Simulation summary

| Compound | System | Method | Remark | (+2/+1) CTL referenced to the VBM of β-Ga₂O₃ [eV] | Transition level below conduction band of β-Ga2O3 (+2/+1) [eV] | (+2/+1) charge transition level above the VBM of amorphous Al₂O₃ [eV] | E_CBM(a-Al₂O₃) − ε(+2/+1) [eV] | (+2/0) CTL referenced to the VBM of β-Ga₂O₃ [eV] | Transition level below conduction band of β-Ga2O3 (+2/0) [eV] |
|---|---|---|---|---|---|---|---|---|---|
| oxygen vacancy near the a-Al₂O₃/β-Ga₂O₃(2̄01) interface | 5.4 Å from interface 2 in a-Al₂O₃, coordinated by 3 Al | HSE06 | one site in one model; one charge is only metastable; not converged with the cell's size; a lower structure may be missing; this method missed its lab check | 4.79 | -0.59 | 4.07 | 1.37 | 4.30 | -0.10 |